Simulation summary

DyPtBi in F$\bar{4}$3m, #216, (001) in-plane biaxial strain of -0.5% by GGA-PBE → cell volume per atom 25.9 Å^3/atom
TiGeSi in Fdd2, #43, (001) in-plane biaxial strain of +0.8% by GGA-PBEsol → cell volume per atom 14.9 Å^3/atom